[r²SCAN] Pb3SnTe4 (R-3m), I substituting for Te (next to 3 Pb and 3 Sn), 1 in 16: substitutional energy = 0.4 eV
[mBEEF] tetragonal CrPd2Au (P4/mmm), tungsten-for-chromium substitution (W_Cr), 1-in-8 replacement (remark: doubtful: it includes the strain energy of another functional's geometry): substitutional energy = 0.5 eV
[r²SCAN] CoHfF6 (R-3), neutral Hf vacancy, 32-atom cell, from the pure elements (remark: doubtful: the cell isn't fully relaxed): formation energy = 15.4 eV
[PBEsol+DMFT] FeCo3Pt (P21/m), (010) surface, 5.4 Å film: largest local d moment surviving at long times in the paramagnet = 2.812 μB, max. instantaneous d moment = 2.954 μB
[optPBE-vdW] Hf3Pt2NiAl3 (P-62m): DOS near EF (about ±0.2 eV) = 0.295 states/eV per atom
[HSE06] orthorhombic Mg8Pd2Sn3 (Cmmm), (100) facet, 13.0 Å thick: computed energy band gap = 0.0 eV
[r²SCAN] Ga3AlPSb3, slab cut parallel to the (11-20) plane, ca. 8 Å thick, in the ordered crystal's own setting, outermost Sb sites occupied by As: computed minimum direct band gap = 1.593 eV
[HSE06] monoclinic Ta2Nb4CN5 (C2/m), neutral carbon on the nitrogen site (C_N) (next to 5 Nb and 1 Ta), 36-atom simulation cell: DOS near EF (about ±0.4 eV) = 0.246 states/eV per atom
[mTASK] hexagonal NbCo2 (P6_3/mmc): net spin moment = 1.4 μB/atom
[HSE06] orthorhombic Ti6Cu4In5Pb (Amm2): formation energy from the elements = -0.1 eV per atom
[TASK] rhombohedral Sr2BiNbO6 (R3): optical transition energy (median) = 7.867 eV
[PBEsol+DMFT] hcp Ru (P63/mmc): largest local d moment surviving at long times in the paramagnet = 0.106 μB, max. instantaneous d moment = 1.584 μB